[r2SCAN+rVV10] clean rutile TiO2(110), surface Ti atom (bonded to 5 O, and to O of the adsorbate; 1.0 Å below the adsorbate-free surface's top heavy atom) beside the adsorbed product of the step H2O → OH* + H* (H2O dissociates at a bond to H), coverage = 0.87/nm2 (remark: the product may have lower forms): distance from Ti to its nearest bonded O neighbour = 1.96 Å, longest Ti–O bond = 2.27 Å, Ti–O bond length to the adsorbate = 1.81 Å